DFT results

crystal & system & functional & remark & defect diffusivity at 100 °C in charge state +1, as log10(D in cm²/s) & defect diffusivity at 200 °C in charge state +1, as log10(D in cm²/s) & defect diffusivity at 300 °C in charge state +1, as log10(D in cm²/s) & defect diffusivity at 400 °C in charge state +1, as log10(D in cm²/s) \\
\hline
H interstitial defect in amorphous InGaZnO4, cooling rate = 3 K/ps & simulation cell of 168 atoms, sample ID 1 & r2SCAN + transition-state theory & a learned potential made the glass; the activation energy is too high, to judge by measurements; corrected for the glass's own relaxation & -18.1 & -14.4 & -12.0 & -10.3 \\